Calculated properties

Bi$_3$S$_4$Br (C2/m) was studied in r²SCAN+rVV10, where its D$_{calc}$ equals 6.89 g/cc, its formation energy with respect to competing phases equals 10 meV atom⁻¹ and its cohesive energy E$_c$ equals 3.20 eV per atom.